Relaxed structures from a DFT study of Ru substituting for Si at the (211) twin boundary in C11b WSi2

They can include metastable forms and reference structures, such as a clean host or a free molecule. Learned potentials proposed many of the starting structures, and made any amorphous part.

A periodic cell (RuSi107W54), relaxed in r2SCAN with the first 27 atoms held:
162
Lattice="9.3358 3.9674 0 -2.8725 7.9348 0 0 0 25.8618" pbc="T T T"
W 0.801 2.884 0
Si 3.208 4.11 0
Si 0.976 5.38 0
Si 8.158 5.38 0
W 2.955 6.852 0
Si -1.82 8.077 0
Si 5.362 8.077 0
Si 3.13 9.347 0
W 5.109 10.819 0
Si 2.856 1.69 1.214
Si 5.011 5.657 1.214
Si 7.165 9.625 1.214
W 5.042 3.079 1.57
W 0.015 7.047 1.57
W 7.197 7.046 1.57
Si 0.013 4.447 1.991
Si 7.195 4.447 1.991
Si 2.168 8.414 1.991
Si 0.013 4.447 23.871
Si 7.195 4.447 23.871
Si 2.168 8.414 23.871
W 5.042 3.079 24.292
W 0.015 7.047 24.292
W 7.197 7.046 24.292
Si 2.856 1.69 24.648
Si 5.011 5.657 24.648
Si 7.165 9.625 24.648
Si 0.035 1.905 2.448
Si 2.191 5.872 2.447
Si 4.345 9.84 2.447
W 2.144 3.313 2.956
W 4.299 7.28 2.957
W 6.453 11.247 2.958
Si 4.287 4.71 3.426
Si -0.741 8.677 3.425
Si 6.441 8.676 3.427
Si 4.316 2.175 3.863
Si -0.711 6.141 3.863
Si 6.471 6.14 3.863
W -0.718 3.568 4.342
W 6.465 3.569 4.341
W 1.439 7.537 4.342
Si 1.433 4.983 4.841
Si 8.612 4.984 4.843
Si 3.587 8.952 4.84
Si 1.445 2.44 5.269
Si 3.602 6.407 5.269
Si 5.753 10.375 5.271
W 3.593 3.838 5.766
W -1.433 7.803 5.765
W 5.749 7.803 5.771
Si -1.438 5.235 6.237
Si 5.744 5.235 6.24
Si 0.717 9.204 6.232
Si 5.748 2.701 6.704
Si 0.722 6.664 6.694
Si 7.901 6.664 6.705
W 0.713 4.098 7.161
W 7.898 4.096 7.165
W 2.88 8.068 7.167
Si 0.707 1.527 7.661
Si 2.875 5.493 7.666
Si 5.029 9.463 7.655
Si 2.878 2.953 8.099
Si -2.148 6.914 8.094
Si 5.036 6.913 8.113
W 5.035 4.356 8.583
W -0.008 8.331 8.567
W 7.176 8.331 8.594
Si 0 5.761 9.064
Si 7.168 5.752 9.088
Si 2.148 9.73 9.06
Si 0.025 3.224 9.511
Si 7.203 3.213 9.518
Si 2.17 7.186 9.491
W 0.005 0.645 9.966
W 2.165 4.626 9.962
W 4.321 8.559 10.005
Si 2.099 2.069 10.476
Si 4.275 6.031 10.542
Si 6.447 9.99 10.502
Si 4.294 3.469 10.941
Si -0.714 7.458 10.917
Si 6.504 7.437 10.976
W 1.352 8.834 11.306
W 6.449 4.833 11.383
W -0.69 4.86 11.357
Si -0.686 2.264 11.72
Si 1.548 6.299 11.72
Si 3.617 10.183 11.728
W 1.339 1.095 12.931
Si 3.325 2.553 12.931
Si 1.132 3.84 12.932
Si 8.286 3.756 12.931
W 3.476 4.985 12.931
Si -1.603 6.559 12.931
Si 5.375 6.58 12.931
Ru 3.34 8.036 12.931
W 5.851 9.034 12.931
Si -0.688 2.263 14.142
Si 1.547 6.299 14.142
Si 3.616 10.183 14.134
W 6.448 4.832 14.479
W -0.691 4.859 14.505
W 1.351 8.833 14.556
Si 4.294 3.469 14.922
Si 6.504 7.437 14.886
Si -0.714 7.457 14.945
Si 4.274 6.031 15.32
Si 2.098 2.069 15.386
Si 6.446 9.99 15.361
W 0.005 0.645 15.896
W 2.164 4.626 15.9
W 4.32 8.558 15.857
Si 7.202 3.212 16.344
Si 0.025 3.223 16.351
Si 2.169 7.185 16.371
Si -0.001 5.76 16.797
Si 7.167 5.752 16.774
Si 2.147 9.73 16.802
W 5.034 4.355 17.279
W -0.008 8.331 17.295
W 7.175 8.331 17.268
Si 5.036 6.912 17.749
Si 2.878 2.952 17.763
Si -2.149 6.913 17.767
Si 0.706 1.527 18.201
Si 2.875 5.492 18.196
Si 5.029 9.462 18.207
W 0.713 4.097 18.701
W 7.898 4.095 18.697
W 2.88 8.068 18.695
Si 5.747 2.701 19.158
Si 0.722 6.664 19.168
Si 7.901 6.664 19.157
Si -1.438 5.234 19.625
Si 5.743 5.235 19.622
Si 0.717 9.203 19.629
W 3.593 3.838 20.096
W -1.433 7.803 20.096
W 5.748 7.802 20.09
Si 1.445 2.44 20.592
Si 3.601 6.407 20.593
Si 5.753 10.375 20.591
Si 1.433 4.983 21.021
Si 8.612 4.984 21.019
Si 3.587 8.952 21.021
W -0.718 3.568 21.52
W 6.464 3.568 21.521
W 1.439 7.537 21.52
Si 4.316 2.174 21.999
Si -0.711 6.141 21.999
Si 6.471 6.14 21.999
Si 4.287 4.71 22.435
Si -0.74 8.677 22.436
Si 6.441 8.676 22.434
W 2.144 3.312 22.905
W 4.299 7.28 22.905
W 6.453 11.247 22.905
Si 0.036 1.905 23.414
Si 2.191 5.872 23.415
Si 4.345 9.84 23.415

A periodic cell (RuSi107W54), relaxed in r2SCAN with the first 27 atoms held:
162
Lattice="9.3358 3.9674 0 -2.8725 7.9348 0 0 0 25.8618" pbc="T T T"
W 0.801 2.884 0
Si 3.208 4.11 0
Si 0.976 5.38 0
Si 8.158 5.38 0
W 2.955 6.852 0
Si -1.82 8.077 0
Si 5.362 8.077 0
Si 3.13 9.347 0
W 5.109 10.819 0
Si 2.856 1.69 1.214
Si 5.011 5.657 1.214
Si 7.165 9.625 1.214
W 5.042 3.079 1.57
W 0.015 7.047 1.57
W 7.197 7.046 1.57
Si 0.013 4.447 1.991
Si 7.195 4.447 1.991
Si 2.168 8.414 1.991
Si 0.013 4.447 23.871
Si 7.195 4.447 23.871
Si 2.168 8.414 23.871
W 5.042 3.079 24.292
W 0.015 7.047 24.292
W 7.197 7.046 24.292
Si 2.856 1.69 24.648
Si 5.011 5.657 24.648
Si 7.165 9.625 24.648
Si 0.037 1.905 2.444
Si 2.191 5.872 2.446
Si 4.345 9.839 2.444
W 2.145 3.314 2.954
W 4.299 7.28 2.953
W 6.454 11.248 2.952
Si 4.286 4.709 3.425
Si -0.739 8.677 3.424
Si 6.442 8.677 3.422
Si 4.316 2.173 3.862
Si -0.71 6.141 3.861
Si 6.472 6.14 3.86
W -0.716 3.568 4.335
W 6.465 3.567 4.336
W 1.438 7.536 4.338
Si 1.433 4.985 4.84
Si 8.615 4.983 4.837
Si 3.587 8.951 4.839
Si 1.446 2.439 5.267
Si 3.599 6.407 5.267
Si 5.755 10.373 5.263
W 3.597 3.836 5.763
W -1.431 7.803 5.76
W 5.75 7.801 5.758
Si -1.436 5.235 6.23
Si 5.745 5.232 6.224
Si 0.718 9.201 6.235
Si 5.747 2.694 6.702
Si 0.722 6.666 6.702
Si 7.907 6.663 6.694
W 7.899 4.093 7.148
W 0.716 4.096 7.151
W 2.875 8.061 7.156
Si 0.716 1.525 7.66
Si 2.866 5.497 7.658
Si 5.03 9.458 7.655
Si 2.868 2.939 8.094
Si -2.144 6.916 8.088
Si 5.038 6.904 8.087
W 5.032 4.356 8.582
W 0.002 8.328 8.575
W 7.187 8.323 8.57
Si -0.02 5.767 9.067
Si 7.186 5.753 9.057
Si 2.154 9.715 9.077
Si 0.04 3.216 9.507
Si 7.21 3.218 9.498
Si 2.176 7.199 9.521
W 0.016 0.647 9.947
W 2.146 4.633 9.941
W 4.344 8.569 9.945
Si 4.266 6.023 10.504
Si 6.473 9.988 10.473
Si 2.119 2.061 10.589
Si 4.157 3.465 10.819
Si 6.482 7.427 10.932
Si -0.703 7.48 10.963
W -0.725 4.845 11.353
W 6.492 4.838 11.364
W 1.431 8.822 11.374
Si -0.68 2.273 11.696
Si 1.432 6.265 11.704
Si 3.819 10.179 11.715
W 1.306 1.095 12.931
Ru 4.877 2.992 12.931
Si 1.163 3.778 12.932
Si 8.377 3.851 12.931
W 3.42 5.168 12.931
Si -1.663 6.527 12.931
Si 5.499 6.496 12.932
Si 3.297 7.748 12.93
W 5.737 8.975 12.931
Si 3.819 10.178 14.147
Si -0.68 2.273 14.166
Si 1.432 6.265 14.158
W -0.725 4.844 14.509
W 6.493 4.837 14.498
W 1.431 8.821 14.488
Si 6.482 7.427 14.93
Si -0.702 7.48 14.898
Si 4.157 3.464 15.042
Si 2.119 2.062 15.272
Si 4.266 6.023 15.358
Si 6.473 9.988 15.389
W 0.016 0.647 15.915
W 2.146 4.633 15.92
W 4.344 8.569 15.917
Si 2.176 7.199 16.341
Si 0.041 3.216 16.355
Si 7.21 3.218 16.364
Si -0.02 5.767 16.795
Si 7.186 5.753 16.805
Si 2.154 9.715 16.785
W 5.032 4.356 17.279
W 0.002 8.328 17.287
W 7.187 8.323 17.292
Si 2.868 2.939 17.768
Si -2.144 6.915 17.774
Si 5.038 6.904 17.775
Si 0.717 1.525 18.202
Si 2.866 5.497 18.204
Si 5.03 9.458 18.207
W 0.716 4.096 18.711
W 7.9 4.093 18.714
W 2.876 8.06 18.706
Si 5.747 2.694 19.16
Si 0.722 6.666 19.16
Si 7.907 6.662 19.168
Si -1.436 5.234 19.633
Si 5.746 5.232 19.638
Si 0.718 9.201 19.627
W 3.597 3.835 20.098
W -1.431 7.803 20.102
W 5.75 7.801 20.103
Si 1.446 2.439 20.595
Si 3.599 6.407 20.595
Si 5.755 10.373 20.598
Si 1.433 4.985 21.021
Si 8.615 4.983 21.025
Si 3.587 8.951 21.023
W -0.716 3.568 21.527
W 6.465 3.567 21.526
W 1.438 7.536 21.524
Si 4.316 2.173 22
Si -0.71 6.14 22.001
Si 6.472 6.14 22.002
Si 4.286 4.709 22.437
Si -0.739 8.677 22.438
Si 6.442 8.677 22.439
W 2.145 3.313 22.907
W 4.299 7.28 22.908
W 6.454 11.248 22.909
Si 0.038 1.905 23.418
Si 2.191 5.872 23.416
Si 4.346 9.839 23.418

A periodic cell (RuSi107W54), relaxed in r2SCAN with the first 27 atoms held:
162
Lattice="9.3358 3.9674 0 -2.8725 7.9348 0 0 0 25.8618" pbc="T T T"
W 0.801 2.884 0
Si 3.208 4.11 0
Si 0.976 5.38 0
Si 8.158 5.38 0
W 2.955 6.852 0
Si -1.82 8.077 0
Si 5.362 8.077 0
Si 3.13 9.347 0
W 5.109 10.819 0
Si 2.856 1.69 1.214
Si 5.011 5.657 1.214
Si 7.165 9.625 1.214
W 5.042 3.079 1.57
W 0.015 7.047 1.57
W 7.197 7.046 1.57
Si 0.013 4.447 1.991
Si 7.195 4.447 1.991
Si 2.168 8.414 1.991
Si 0.013 4.447 23.871
Si 7.195 4.447 23.871
Si 2.168 8.414 23.871
W 5.042 3.079 24.292
W 0.015 7.047 24.292
W 7.197 7.046 24.292
Si 2.856 1.69 24.648
Si 5.011 5.657 24.648
Si 7.165 9.625 24.648
Si 0.029 1.906 2.446
Si 2.182 5.874 2.448
Si 4.335 9.841 2.45
W 2.134 3.315 2.953
W 4.288 7.281 2.957
W 6.442 11.249 2.953
Si 4.274 4.713 3.425
Si -0.752 8.68 3.422
Si 6.427 8.678 3.421
Si 4.302 2.179 3.862
Si -0.724 6.145 3.859
Si 6.456 6.144 3.861
W -0.733 3.573 4.339
W 6.447 3.573 4.339
W 1.42 7.542 4.34
Si 1.413 4.991 4.84
Si 8.593 4.988 4.836
Si 3.562 8.954 4.849
Si 1.425 2.446 5.263
Si 3.574 6.412 5.272
Si 5.731 10.378 5.263
W 3.565 3.846 5.766
W -1.457 7.81 5.756
W 5.722 7.809 5.763
Si -1.465 5.242 6.223
Si 5.712 5.246 6.234
Si 0.69 9.216 6.228
Si 5.716 2.709 6.697
Si 0.696 6.674 6.698
Si 7.873 6.672 6.69
W 0.688 4.105 7.16
W 7.866 4.104 7.155
W 2.836 8.073 7.17
Si 0.684 1.532 7.649
Si 2.826 5.51 7.688
Si 4.985 9.464 7.651
Si 2.835 2.973 8.112
Si -2.184 6.919 8.078
Si 4.98 6.925 8.101
W 4.986 4.378 8.576
W -0.042 8.344 8.557
W 7.131 8.335 8.562
Si 2.111 9.739 9.041
Si -0.032 5.771 9.058
Si 7.134 5.765 9.053
Si -0.028 3.224 9.48
Si 7.167 3.233 9.496
Si 2.084 7.175 9.61
W -0.02 0.654 9.954
W 2.098 4.652 10.027
W 4.267 8.589 9.992
Si 2.079 2.092 10.475
Si 4.203 6.041 10.514
Si 6.385 9.997 10.468
Si 4.275 3.5 10.936
Si 6.398 7.444 10.919
Si -0.76 7.454 10.862
W -0.829 4.815 11.28
W 6.414 4.862 11.342
W 1.374 8.91 11.319
Si -0.749 2.28 11.691
Si 3.572 10.247 11.705
Ru 1.123 6.417 12.223
Si 1.169 3.918 12.653
Si 3.286 7.723 12.675
W 1.326 1.073 12.92
Si 8.284 3.823 12.869
W 3.573 5.024 12.936
Si -1.665 6.525 12.904
Si 5.511 6.519 12.945
W 5.646 9.025 12.914
Si 3.295 2.563 12.951
Si -0.62 2.29 14.123
Si 3.632 10.161 14.136
Si 1.575 6.187 14.343
W -0.658 4.851 14.447
W 6.494 4.843 14.489
W 1.455 8.765 14.452
Si 4.349 3.467 14.907
Si -0.716 7.445 14.921
Si 6.514 7.457 14.902
Si 6.47 9.983 15.346
Si 2.17 2.038 15.362
Si 4.319 6.018 15.372
W 0.052 0.647 15.89
W 4.367 8.576 15.901
W 2.234 4.58 15.964
Si 0.072 3.214 16.337
Si 7.247 3.212 16.336
Si 2.239 7.194 16.402
Si 0.041 5.746 16.798
Si 7.214 5.75 16.779
Si 2.189 9.71 16.779
W 5.072 4.348 17.265
W 0.045 8.316 17.274
W 7.23 8.325 17.253
Si 2.922 2.921 17.787
Si -2.116 6.909 17.759
Si 5.077 6.905 17.769
Si 0.744 1.517 18.192
Si 2.912 5.483 18.222
Si 5.057 9.455 18.191
W 0.745 4.086 18.706
W 7.928 4.088 18.697
W 2.906 8.058 18.711
Si 5.78 2.691 19.16
Si 0.752 6.656 19.169
Si 7.934 6.659 19.157
Si -1.41 5.227 19.623
Si 5.773 5.226 19.625
Si 0.745 9.191 19.633
W 3.623 3.828 20.101
W -1.408 7.796 20.092
W 5.777 7.799 20.09
Si 1.465 2.433 20.594
Si 3.624 6.403 20.599
Si 5.775 10.371 20.59
Si 1.451 4.977 21.023
Si 8.632 4.979 21.018
Si 3.609 8.948 21.026
W -0.702 3.563 21.523
W 6.481 3.564 21.522
W 1.454 7.53 21.525
Si 4.331 2.169 22.001
Si -0.698 6.137 21.999
Si 6.485 6.138 21.998
Si 4.299 4.706 22.439
Si -0.729 8.673 22.436
Si 6.453 8.674 22.436
W 2.154 3.311 22.905
W 4.31 7.28 22.906
W 6.463 11.246 22.904
Si 0.043 1.903 23.417
Si 2.199 5.87 23.42
Si 4.354 9.839 23.419

A periodic cell (RuSi107W54), relaxed in r2SCAN with the first 27 atoms held:
162
Lattice="9.3358 3.9674 0 -2.8725 7.9348 0 0 0 25.8618" pbc="T T T"
W 0.801 2.884 0
Si 3.208 4.11 0
Si 0.976 5.38 0
Si 8.158 5.38 0
W 2.955 6.852 0
Si -1.82 8.077 0
Si 5.362 8.077 0
Si 3.13 9.347 0
W 5.109 10.819 0
Si 2.856 1.69 1.214
Si 5.011 5.657 1.214
Si 7.165 9.625 1.214
W 5.042 3.079 1.57
W 0.015 7.047 1.57
W 7.197 7.046 1.57
Si 0.013 4.447 1.991
Si 7.195 4.447 1.991
Si 2.168 8.414 1.991
Si 0.013 4.447 23.871
Si 7.195 4.447 23.871
Si 2.168 8.414 23.871
W 5.042 3.079 24.292
W 0.015 7.047 24.292
W 7.197 7.046 24.292
Si 2.856 1.69 24.648
Si 5.011 5.657 24.648
Si 7.165 9.625 24.648
Si 0.041 1.902 2.443
Si 2.193 5.869 2.447
Si 4.348 9.836 2.442
W 4.303 7.278 2.95
W 6.458 11.246 2.947
W 2.148 3.312 2.951
Si 4.29 4.706 3.424
Si -0.733 8.676 3.425
Si 6.447 8.674 3.422
Si 4.321 2.168 3.863
Si -0.704 6.137 3.862
Si 6.478 6.135 3.858
W -0.708 3.562 4.331
W 6.472 3.562 4.33
W 1.444 7.53 4.333
Si 1.44 4.978 4.842
Si 8.625 4.977 4.833
Si 3.592 8.944 4.835
Si 1.455 2.434 5.271
Si 3.607 6.398 5.265
Si 5.767 10.367 5.26
W 5.762 7.794 5.749
W 3.605 3.829 5.753
W -1.425 7.796 5.75
Si -1.422 5.229 6.234
Si 5.756 5.226 6.228
Si 0.722 9.193 6.248
Si 5.758 2.688 6.688
Si 0.733 6.646 6.703
Si 7.926 6.644 6.679
W 7.913 4.083 7.136
W 2.889 8.05 7.146
W 0.728 4.091 7.159
Si 5.033 9.451 7.626
Si 0.732 1.521 7.667
Si 2.876 5.481 7.662
Si 2.892 2.924 8.096
Si -2.085 6.929 8.094
Si 5.048 6.896 8.079
W 0.038 8.328 8.534
W 7.197 8.292 8.54
W 5.051 4.358 8.568
Si 2.166 9.717 9.047
Si 7.212 5.746 9.073
Si -0.005 5.777 9.144
Si 0.06 3.216 9.537
Si 7.19 3.22 9.497
Si 2.147 7.182 9.507
W -0.021 0.631 9.944
W 4.334 8.567 9.926
W 2.213 4.568 9.953
Si 6.406 9.918 10.204
Si 2.153 1.914 10.482
Si 4.304 6.01 10.463
Si 4.324 3.451 10.93
Si 6.472 7.458 10.955
W -0.755 4.817 11.387
W 6.459 4.844 11.373
W 1.526 8.826 11.375
Si -0.72 2.294 11.697
Si 1.6 6.206 11.671
Si 3.634 10.191 11.687
Si -2.112 6.941 12.01
Si 3.333 2.534 12.908
Si 1.139 3.833 12.905
W 3.581 5.014 12.934
Si 5.505 6.538 12.931
Ru -0.083 7.079 12.926
Si 3.328 7.797 12.933
W 1.232 1.26 13.009
W 5.622 9.044 12.95
Si 8.198 3.866 13.11
Si 1.651 6.193 14.129
Si -0.755 2.341 14.175
Si 3.592 10.204 14.177
W -0.768 4.871 14.486
W 6.411 4.87 14.54
W 1.46 8.829 14.506
Si 4.294 3.474 14.928
Si 6.449 7.496 14.91
Si -0.861 7.448 15.038
Si 6.413 10.012 15.307
Si 2.103 2.083 15.369
Si 4.283 6.041 15.41
W -0.031 0.673 15.914
W 2.178 4.625 15.935
W 4.311 8.597 15.922
Si 0.004 3.257 16.338
Si 7.196 3.229 16.374
Si 2.166 7.199 16.364
Si -0.013 5.763 16.783
Si 7.149 5.782 16.809
Si 2.141 9.733 16.815
W 5.016 4.369 17.303
W -0.012 8.337 17.281
W 7.168 8.345 17.291
Si 2.871 2.949 17.784
Si -2.173 6.922 17.771
Si 5.024 6.929 17.782
Si 0.698 1.54 18.206
Si 2.862 5.505 18.216
Si 5.011 9.472 18.213
W 0.708 4.103 18.709
W 7.886 4.107 18.719
W 2.86 8.073 18.72
Si 5.74 2.705 19.175
Si 0.709 6.672 19.162
Si 7.894 6.677 19.167
Si -1.446 5.244 19.63
Si 5.735 5.245 19.639
Si 0.708 9.209 19.643
W 3.585 3.843 20.109
W -1.439 7.812 20.101
W 5.741 7.812 20.107
Si 1.437 2.447 20.597
Si 3.592 6.413 20.604
Si 5.748 10.381 20.6
Si 1.425 4.99 21.026
Si 8.608 4.992 21.026
Si 3.58 8.958 21.03
W -0.722 3.575 21.526
W 6.459 3.574 21.531
W 1.432 7.54 21.528
Si 4.312 2.177 22.005
Si -0.716 6.145 22.002
Si 6.467 6.145 22.004
Si 4.283 4.713 22.443
Si -0.745 8.681 22.439
Si 6.438 8.681 22.441
W 2.141 3.316 22.91
W 4.298 7.284 22.912
W 6.451 11.251 22.91
Si 0.035 1.907 23.419
Si 2.189 5.874 23.419
Si 4.344 9.842 23.421

A periodic cell (RuSi107W54), relaxed in r2SCAN with the first 27 atoms held:
162
Lattice="9.3358 3.9674 0 -2.8725 7.9348 0 0 0 25.8618" pbc="T T T"
W 0.801 2.884 0
Si 3.208 4.11 0
Si 0.976 5.38 0
Si 8.158 5.38 0
W 2.955 6.852 0
Si -1.82 8.077 0
Si 5.362 8.077 0
Si 3.13 9.347 0
W 5.109 10.819 0
Si 2.856 1.69 1.214
Si 5.011 5.657 1.214
Si 7.165 9.625 1.214
W 5.042 3.079 1.57
W 0.015 7.047 1.57
W 7.197 7.046 1.57
Si 0.013 4.447 1.991
Si 7.195 4.447 1.991
Si 2.168 8.414 1.991
Si 0.013 4.447 23.871
Si 7.195 4.447 23.871
Si 2.168 8.414 23.871
W 5.042 3.079 24.292
W 0.015 7.047 24.292
W 7.197 7.046 24.292
Si 2.856 1.69 24.648
Si 5.011 5.657 24.648
Si 7.165 9.625 24.648
Si 0.042 1.906 2.443
Si 2.196 5.875 2.442
Si 4.351 9.841 2.443
W 2.151 3.315 2.953
W 4.306 7.283 2.952
W 6.46 11.251 2.955
Si 4.293 4.71 3.428
Si -0.733 8.68 3.425
Si 6.449 8.68 3.424
Si 4.324 2.175 3.861
Si -0.702 6.144 3.861
Si 6.48 6.143 3.86
W -0.705 3.57 4.336
W 6.476 3.571 4.338
W 1.446 7.542 4.337
Si 1.447 4.988 4.828
Si 8.626 4.987 4.837
Si 3.599 8.957 4.836
Si 1.463 2.444 5.268
Si 3.614 6.412 5.261
Si 5.77 10.379 5.268
W 3.609 3.841 5.763
W -1.413 7.805 5.766
W 5.766 7.808 5.762
Si -1.421 5.238 6.232
Si 5.764 5.237 6.224
Si 0.731 9.212 6.244
Si 5.764 2.7 6.694
Si 0.742 6.668 6.687
Si 7.922 6.666 6.695
W 0.731 4.106 7.141
W 2.89 8.067 7.146
W 7.917 4.098 7.16
Si 2.897 5.5 7.628
Si 0.748 1.532 7.662
Si 5.047 9.46 7.658
Si -2.126 6.918 8.094
Si 5.06 6.92 8.087
Si 2.877 2.938 8.157
W 5.061 4.368 8.572
W 7.219 8.332 8.588
W 0.019 8.356 8.592
Si 0.014 5.78 9.077
Si 7.198 5.756 9.073
Si 2.168 9.725 9.056
Si 0.085 3.206 9.461
Si 7.22 3.211 9.514
Si 2.215 7.191 9.497
W 0.008 0.621 9.943
W 2.194 4.661 9.928
W 4.357 8.581 9.961
Si 4.302 6.025 10.483
Si 6.459 9.979 10.483
Ru 2.073 2.2 10.772
Si 4.316 3.465 10.89
Si 6.5 7.442 10.948
Si -0.718 7.534 10.95
W 1.517 8.783 11.345
W -0.683 4.843 11.366
W 6.465 4.832 11.36
Si -0.608 2.255 11.695
Si 1.5 6.24 11.714
Si 3.641 10.189 11.718
Si 3.282 2.518 12.869
Si -1.697 6.501 12.915
Si 5.489 6.507 12.908
W 5.667 8.998 12.943
Si 8.267 3.794 12.985
W 3.51 5.034 12.965
Si 3.261 7.769 12.972
W 1.266 1.025 13.068
Si 1.114 3.83 13.076
Si 1.42 6.252 14.149
Si 3.571 10.198 14.14
Si -0.748 2.247 14.159
W -0.762 4.84 14.522
W 6.418 4.843 14.509
W 1.38 8.812 14.515
Si 4.258 3.468 14.909
Si -0.766 7.43 14.947
Si 6.423 7.439 14.928
Si 2.093 2.043 15.398
Si 4.246 6.013 15.376
Si 6.396 9.985 15.383
W -0.026 0.641 15.925
W 2.135 4.61 15.891
W 4.288 8.575 15.888
Si -0.008 3.209 16.37
Si 7.17 3.211 16.36
Si 2.146 7.181 16.363
Si -0.032 5.747 16.806
Si 7.147 5.748 16.803
Si 2.117 9.716 16.798
W 5 4.354 17.281
W -0.025 8.32 17.293
W 7.152 8.321 17.284
Si 2.855 2.942 17.776
Si -2.173 6.906 17.78
Si 5.007 6.908 17.774
Si 0.689 1.517 18.216
Si 2.843 5.484 18.206
Si 4.996 9.451 18.204
W 0.696 4.089 18.71
W 7.873 4.087 18.71
W 2.849 8.056 18.705
Si 5.727 2.691 19.169
Si 0.703 6.657 19.174
Si 7.882 6.658 19.171
Si -1.457 5.228 19.634
Si 5.723 5.228 19.631
Si 0.697 9.196 19.635
W 3.577 3.831 20.101
W -1.449 7.797 20.103
W 5.731 7.797 20.1
Si 1.43 2.434 20.601
Si 3.584 6.402 20.598
Si 5.737 10.369 20.598
Si 1.419 4.979 21.027
Si 8.598 4.978 21.026
Si 3.572 8.947 21.025
W -0.729 3.564 21.525
W 6.452 3.564 21.525
W 1.426 7.531 21.525
Si 4.306 2.17 22.003
Si -0.721 6.137 22.004
Si 6.46 6.137 22.003
Si 4.278 4.706 22.44
Si -0.749 8.673 22.441
Si 6.432 8.673 22.44
W 2.137 3.31 22.908
W 4.291 7.277 22.906
W 6.445 11.244 22.907
Si 0.031 1.902 23.418
Si 2.186 5.87 23.418
Si 4.34 9.837 23.418

A periodic cell (RuSi107W54), relaxed in r2SCAN with the first 27 atoms held:
162
Lattice="9.3358 3.9674 0 -2.8725 7.9348 0 0 0 25.8618" pbc="T T T"
W 0.801 2.884 0
Si 3.208 4.11 0
Si 0.976 5.38 0
Si 8.158 5.38 0
W 2.955 6.852 0
Si -1.82 8.077 0
Si 5.362 8.077 0
Si 3.13 9.347 0
W 5.109 10.819 0
Si 2.856 1.69 1.214
Si 5.011 5.657 1.214
Si 7.165 9.625 1.214
W 5.042 3.079 1.57
W 0.015 7.047 1.57
W 7.197 7.046 1.57
Si 0.013 4.447 1.991
Si 7.195 4.447 1.991
Si 2.168 8.414 1.991
Si 0.013 4.447 23.871
Si 7.195 4.447 23.871
Si 2.168 8.414 23.871
W 5.042 3.079 24.292
W 0.015 7.047 24.292
W 7.197 7.046 24.292
Si 2.856 1.69 24.648
Si 5.011 5.657 24.648
Si 7.165 9.625 24.648
Si 0.038 1.904 2.445
Si 2.191 5.87 2.445
Si 4.347 9.84 2.442
W 2.145 3.312 2.955
W 4.3 7.279 2.951
W 6.456 11.248 2.955
Si 4.288 4.707 3.423
Si -0.738 8.675 3.425
Si 6.442 8.677 3.423
Si 4.316 2.172 3.862
Si -0.708 6.139 3.862
Si 6.471 6.139 3.861
W -0.718 3.568 4.337
W 6.466 3.569 4.334
W 1.442 7.535 4.335
Si 1.429 4.984 4.842
Si 8.615 4.982 4.838
Si 3.596 8.954 4.82
Si 1.447 2.437 5.265
Si 3.603 6.402 5.262
Si 5.758 10.374 5.265
W 3.596 3.829 5.766
W -1.433 7.803 5.768
W 5.752 7.802 5.758
Si -1.435 5.234 6.235
Si 5.746 5.231 6.236
Si 0.72 9.194 6.234
Si 5.753 2.687 6.694
Si 0.735 6.662 6.726
Si 7.901 6.661 6.694
W 0.707 4.085 7.149
W 2.887 8.065 7.117
W 7.902 4.095 7.155
Si 0.698 1.525 7.652
Si 2.873 5.488 7.664
Si 5.032 9.461 7.652
Si 2.882 2.933 8.09
Si -2.14 6.909 8.093
Si 5.022 6.91 8.098
W 5.051 4.33 8.581
W -0.014 8.327 8.591
W 7.19 8.328 8.589
Si 0.035 5.767 9.1
Si 7.178 5.754 9.063
Si 2.143 9.669 9.107
Si 0.016 3.214 9.508
Si 7.216 3.213 9.51
Ru 2.241 7.089 9.543
W 0.01 0.645 9.967
W 2.178 4.561 9.977
W 4.357 8.607 9.961
Si 2.12 2.038 10.495
Si 4.28 6 10.454
Si 6.455 10.001 10.484
Si 6.453 7.445 10.939
Si 4.303 3.465 10.97
Si -0.727 7.445 10.956
W -0.75 4.829 11.376
W 6.437 4.847 11.354
W 1.398 8.818 11.422
Si -0.703 2.263 11.717
Si 1.453 6.251 11.686
Si 3.606 10.2 11.723
Si 1.102 3.823 12.936
Si 8.276 3.821 12.931
Si -1.697 6.519 12.938
Si 5.473 6.522 12.922
W 5.668 9.018 12.923
W 1.343 1.08 12.95
Si 3.32 2.561 12.963
W 3.51 5.036 12.984
Si 3.245 7.79 13.014
Si -0.699 2.275 14.148
Si 1.458 6.245 14.143
Si 3.588 10.218 14.136
W -0.728 4.856 14.506
W 6.446 4.857 14.505
W 1.406 8.822 14.534
Si 4.293 3.49 14.94
Si -0.735 7.453 14.932
Si 6.451 7.454 14.918
Si 2.111 2.065 15.39
Si 4.268 6.028 15.381
Si 6.425 9.994 15.375
W 0.007 0.653 15.899
W 2.159 4.624 15.911
W 4.313 8.587 15.882
Si 0.02 3.226 16.36
Si 7.2 3.224 16.354
Si 2.17 7.188 16.369
Si -0.009 5.761 16.802
Si 7.172 5.761 16.794
Si 2.144 9.728 16.805
W 5.027 4.366 17.283
W -0.006 8.332 17.287
W 7.176 8.333 17.275
Si 2.874 2.951 17.777
Si -2.153 6.917 17.774
Si 5.029 6.919 17.772
Si 0.706 1.527 18.205
Si 2.864 5.494 18.209
Si 5.016 9.461 18.202
W 0.709 4.097 18.709
W 7.893 4.097 18.704
W 2.869 8.066 18.707
Si 5.746 2.7 19.169
Si 0.718 6.666 19.171
Si 7.899 6.666 19.168
Si -1.443 5.236 19.631
Si 5.74 5.236 19.632
Si 0.712 9.203 19.633
W 3.592 3.837 20.1
W -1.436 7.804 20.1
W 5.746 7.804 20.097
Si 1.441 2.441 20.598
Si 3.597 6.409 20.598
Si 5.75 10.376 20.596
Si 1.429 4.984 21.026
Si 8.61 4.984 21.024
Si 3.584 8.952 21.026
W -0.72 3.569 21.524
W 6.462 3.569 21.524
W 1.435 7.537 21.524
Si 4.314 2.174 22.003
Si -0.713 6.141 22.002
Si 6.469 6.142 22.002
Si 4.285 4.71 22.44
Si -0.743 8.677 22.439
Si 6.439 8.677 22.439
W 2.143 3.313 22.907
W 4.298 7.28 22.907
W 6.452 11.248 22.907
Si 0.035 1.905 23.418
Si 2.19 5.872 23.418
Si 4.344 9.84 23.418
